Computed values

compound; system; theory; remark; result
amorphous In-Ga oxide (In:Ga = 2:1); "O atom (bonded to 3 In; 3.15 Å from the defect) at an O vacancy (charge +2; the missing O was bonded to 3 In; nearest metals In at 2.2 Å, In at 2.3 Å, In at 2.5 Å, In at 3.4 Å and In at 3.4 Å)"; HSE06 on r²SCAN geometries; "such values missed their lab check; a learned potential made the glass"; C_Q (e²qQ/h) of ¹⁷O -3.46 MHz
amorphous In-Ga-Zn oxide (In:Ga:Zn = 2:1:1); O atom (bonded to 1 In, 1 Ga and 2 Zn at 1.88 to 2.23 Å), defect-free, quenched sample 8; r2SCAN; "such values missed their lab check; a learned potential made the glass"; "C_Q (e²qQ/h) of ¹⁷O 4.00 MHz; quadrupole asymmetry parameter η 0.59"
amorphous ternary oxide containing indium and zinc in a mole ratio of 1 to 5; O atom (bonded to 1 In and 2 Zn at 1.93 to 2.02 Å), defect-free, melt-quenched sample 3; HSE06 on r²SCAN geometries; "such values missed their lab check; a learned potential made the glass"; C_Q (e²qQ/h) of ¹⁷O 4.49 MHz
amorphous In-Ga-Zn oxide (In:Ga:Zn = 2:1:2); "O atom (of a hydroxyl; neighbours In at 2.06 Å (which has 6 O), In at 2.12 Å (6 O); H at 0.999 Å; 1.0 Å from the defect) at interstitial H (charge -1; as a hydroxyl; nearest metals Zn at 2.6 Å, In at 2.6 Å, In at 2.9 Å, In at 2.9 Å and In at 3.0 Å)"; r2SCAN; "such values missed their lab check; a learned potential made the glass; it may ionize in a larger cell; metals trap two of the electrons, and in HSE06 such forms are almost never as stable as charge +1; the sign means little, as η is near 1"; "C_Q (e²qQ/h) of ¹⁷O 5.40 MHz; quadrupole asymmetry parameter η 0.86"
amorphous ternary oxide containing indium and gallium in a mole ratio of 3 to 1; "O atom (bonded to 3 Ga; 3.98 Å from the defect) at an O vacancy (charge 0; the missing O was bonded to 2 In and 1 Ga; nearest metals In at 1.9 Å, In at 2.1 Å, Ga at 2.1 Å, In at 3.4 Å and In at 3.5 Å)"; r2SCAN; "such values missed their lab check; a learned potential made the glass; it may ionize in a larger cell"; "C_Q (e²qQ/h) of ¹⁷O 4.84 MHz; quadrupole asymmetry parameter η 0.56"
amorphous In-Ga-Zn-O (In:Ga:Zn = 1:2:1); "O atom (bonded to 2 In and 1 Ga; 3.01 Å from the defect) at interstitial H (charge -1; as H on metal; nearest metals Ga at 1.6 Å, Zn at 2.2 Å, Zn at 2.6 Å, Ga at 3.1 Å and Ga at 3.2 Å)"; HSE06 on r²SCAN geometries; "such values missed their lab check; a learned potential made the glass; usually not the lowest form at this charge; includes a lasting rearrangement of the glass"; C_Q (e²qQ/h) of ¹⁷O 5.62 MHz
amorphous ternary oxide containing gallium and zinc in a mole ratio of 1 to 5; "O atom (bonded to 4 Zn; 3.24 Å from the defect) at an O vacancy holding one H (charge +1; as H on metal; the missing O was bonded to 1 Ga and 3 Zn; nearest metals Ga at 1.8 Å, Zn at 2.1 Å, Zn at 2.6 Å, Zn at 2.8 Å and Ga at 3.2 Å)"; r2SCAN; "such values missed their lab check; a learned potential made the glass"; "C_Q (e²qQ/h) of ¹⁷O 4.77 MHz; quadrupole asymmetry parameter η 0.26"
amorphous ternary oxide containing indium and gallium in a mole ratio of 1 to 2; O atom (bonded to 2 Ga at 1.77 to 1.78 Å), defect-free, melt-quenched sample 6; r2SCAN; "such values missed their lab check; a learned potential made the glass"; "C_Q (e²qQ/h) of ¹⁷O -6.66 MHz; quadrupole asymmetry parameter η 0.35"
amorphous Ga-Zn oxide (Ga:Zn = 1:1); "O atom (bonded to 3 Ga and 1 Zn; 3.78 Å from the defect) at interstitial H (charge -1; as a hydroxyl; nearest metals Zn at 2.2 Å, Zn at 2.3 Å, Ga at 2.4 Å, Ga at 2.5 Å and Zn at 2.6 Å)"; LAK on r²SCAN geometries; "such values missed their lab check; a learned potential made the glass; metals trap two of the electrons; includes a lasting rearrangement of the glass; the sign means little, as η is near 1"; C_Q (e²qQ/h) of ¹⁷O -2.57 MHz
amorphous ternary oxide containing indium and zinc in a mole ratio of 5 to 1; "O atom (bonded to 3 In and 1 Zn; 1.92 Å from the defect) at an O vacancy (charge +2; the missing O was bonded to 4 In; nearest metals In at 1.8 Å, In at 2.4 Å, In at 2.9 Å, In at 3.0 Å and Zn at 3.2 Å)"; r2SCAN; "such values missed their lab check; a learned potential made the glass"; "C_Q (e²qQ/h) of ¹⁷O 3.14 MHz; quadrupole asymmetry parameter η 0.58"
amorphous In-Ga-Zn-O (In:Ga:Zn = 5:1:6); "O atom (bonded to 1 In and 3 Zn; 2.89 Å from the defect) at interstitial H (charge -1; as a hydroxyl; nearest metals Zn at 2.4 Å, In at 2.4 Å, Zn at 2.4 Å, In at 2.5 Å and Zn at 2.9 Å)"; r2SCAN; "such values missed their lab check; a learned potential made the glass; the structure isn't a minimum in HSE06; it may ionize in a larger cell; metals trap two of the electrons, and in HSE06 such forms are almost never as stable as charge +1"; "C_Q (e²qQ/h) of ¹⁷O 1.47 MHz; quadrupole asymmetry parameter η 0.57"
underdense amorphous InGaZnO4 of density 5.53 g/cm³; "O atom (bonded to 1 In, 2 Ga and 1 Zn; 3.95 Å from the defect) at interstitial H (charge +1; as a hydroxyl; nearest metals Zn at 2.4 Å, Ga at 2.7 Å, Zn at 2.8 Å, Ga at 2.8 Å and Zn at 2.9 Å)"; r2SCAN; "such values missed their lab check; a learned potential made the glass; the sign means little, as η is near 1"; "C_Q (e²qQ/h) of ¹⁷O -1.77 MHz; quadrupole asymmetry parameter η 0.97"
amorphous ternary oxide containing indium and gallium in a mole ratio of 1 to 1; "O atom (bonded to 3 In and 1 Ga; 3.72 Å from the defect) at an O vacancy (charge +2; the missing O was bonded to 3 In and 1 Ga; nearest metals In at 2.3 Å, Ga at 2.4 Å, In at 2.6 Å, In at 2.8 Å and In at 3.8 Å)"; HSE06 on r²SCAN geometries; "such values missed their lab check; a learned potential made the glass"; C_Q (e²qQ/h) of ¹⁷O 4.39 MHz
amorphous ternary oxide containing indium and gallium in a mole ratio of 1 to 5; "O atom (bonded to 2 In and 2 Ga; 3.53 Å from the defect) at an O vacancy (charge +2; the missing O was bonded to 1 In and 2 Ga; nearest metals Ga at 1.9 Å, In at 2.2 Å, Ga at 2.3 Å, Ga at 3.2 Å and Ga at 3.3 Å)"; HSE06 on r²SCAN geometries; "such values missed their lab check; a learned potential made the glass"; C_Q (e²qQ/h) of ¹⁷O 3.30 MHz
amorphous ternary oxide containing gallium and zinc in a mole ratio of 5 to 1; "O atom (bonded to 2 Ga and 1 Zn; 3.20 Å from the defect) (the lower in coupling of 2 such) at an O vacancy (charge 0; the missing O was bonded to 2 Ga and 1 Zn; nearest metals Zn at 1.6 Å, Ga at 1.7 Å, Ga at 1.7 Å, Ga at 3.2 Å and Ga at 3.7 Å)"; LAK on r²SCAN geometries; "such values missed their lab check; a learned potential made the glass"; C_Q (e²qQ/h) of ¹⁷O -5.59 MHz
amorphous In-Ga-Zn-O (In:Ga:Zn = 1:3:6); "O atom (bonded to 1 Ga and 3 Zn; 3.34 Å from the defect) at an O vacancy (charge +2; the missing O was bonded to 2 Ga and 2 Zn; nearest metals Zn at 2.1 Å, Ga at 2.5 Å, Zn at 2.5 Å, Ga at 3.3 Å and Ga at 3.3 Å)"; LAK on r²SCAN geometries; "such values missed their lab check; a learned potential made the glass; includes a lasting rearrangement of the glass"; C_Q (e²qQ/h) of ¹⁷O -1.92 MHz
amorphous In-Ga-Zn-O (In:Ga:Zn = 2:1:3); O atom (bonded to 1 In, 1 Ga and 1 Zn at 1.81 to 2.07 Å), defect-free, melt-quenched sample 7; r2SCAN; "such values missed their lab check; a learned potential made the glass"; "C_Q (e²qQ/h) of ¹⁷O -3.93 MHz; quadrupole asymmetry parameter η 0.41"
amorphous In-Ga-Zn-O (In:Ga:Zn = 1:3:2); "O atom (bonded to 1 Ga and 2 Zn; 3.50 Å from the defect) at an O vacancy holding one H (charge -1; as H on metal; the missing O was bonded to 2 Ga and 1 Zn; nearest metals Ga at 1.5 Å, Ga at 1.6 Å, Zn at 2.0 Å, Ga at 3.5 Å and Zn at 3.5 Å)"; HSE06 on r²SCAN geometries; "such values missed their lab check; a learned potential made the glass; metals trap two of the electrons, and in HSE06 such forms are almost never as stable as charge +1"; C_Q (e²qQ/h) of ¹⁷O 4.70 MHz
amorphous Ga-Zn oxide (Ga:Zn = 2:1); "O atom (neighbours Ga at 1.85 Å (which has 4 O), Ga at 1.93 Å (3 O), Zn at 2.08 Å (4 O); 3.7 Å from the defect) at an O vacancy holding one H (charge -1; as H on metal; the missing O was bonded to 2 Ga and 1 Zn; nearest metals Ga at 1.8 Å, Ga at 1.9 Å, Ga at 3.1 Å, Ga at 3.1 Å and Zn at 3.3 Å)"; LAK on r²SCAN geometries; "such values missed their lab check; a learned potential made the glass; metals trap two of the electrons; the sign means little, as η is near 1"; "C_Q (e²qQ/h) of ¹⁷O 5.34 MHz; quadrupole asymmetry parameter η 0.98"
amorphous In-Ga-Zn-O (In:Ga:Zn = 3:2:1); "O atom (bonded to 3 In and 1 Ga; 3.27 Å from the defect) at an O vacancy holding one H (charge -1; as H on metal; the missing O was bonded to 1 In, 2 Ga and 1 Zn; nearest metals Ga at 1.8 Å, In at 1.9 Å, Ga at 2.3 Å, Zn at 2.3 Å and Ga at 3.5 Å)"; HSE06 on r²SCAN geometries; "such values missed their lab check; a learned potential made the glass; metals trap two of the electrons, and in HSE06 such forms are almost never as stable as charge +1"; C_Q (e²qQ/h) of ¹⁷O 2.82 MHz
amorphous In-Ga-Zn oxide (In:Ga:Zn = 10:1:1); "O atom (bonded to 2 In, 1 Ga and 1 Zn; 3.21 Å from the defect) at an O vacancy (charge +2; the missing O was bonded to 2 In and 1 Zn; nearest metals Zn at 1.7 Å, In at 2.5 Å, In at 2.6 Å, In at 3.4 Å and In at 3.5 Å)"; LAK on r²SCAN geometries; "such values missed their lab check; a learned potential made the glass"; C_Q (e²qQ/h) of ¹⁷O -3.14 MHz
amorphous In-Zn oxide (In:Zn = 2:1); O atom (bonded to 2 In and 2 Zn at 1.92 to 2.23 Å), defect-free, quenched sample 7; HSE06 on r²SCAN geometries; "such values missed their lab check; a learned potential made the glass"; C_Q (e²qQ/h) of ¹⁷O 2.12 MHz
amorphous In-Ga-Zn-O (In:Ga:Zn = 3:1:1); "O atom (bonded to 2 In and 1 Zn; 3.51 Å from the defect) at an O vacancy (charge 0; the missing O was bonded to 4 In; nearest metals In at 1.8 Å, In at 1.9 Å, In at 2.3 Å, In at 2.8 Å and Zn at 3.8 Å)"; r2SCAN; "such values missed their lab check; a learned potential made the glass; the structure isn't a minimum in HSE06; includes a lasting rearrangement of the glass"; "C_Q (e²qQ/h) of ¹⁷O 5.68 MHz; quadrupole asymmetry parameter η 0.44"
amorphous ternary oxide containing indium and zinc in a mole ratio of 1 to 1; "O atom (bonded to 2 In and 2 Zn; 2.88 Å from the defect) at interstitial H (charge -1; as H on metal; nearest metals Zn at 1.7 Å, In at 1.9 Å, Zn at 2.9 Å, Zn at 3.3 Å and Zn at 3.4 Å)"; LAK on r²SCAN geometries; "such values missed their lab check; a learned potential made the glass; usually not the lowest form at this charge; includes a lasting rearrangement of the glass"; C_Q (e²qQ/h) of ¹⁷O -2.27 MHz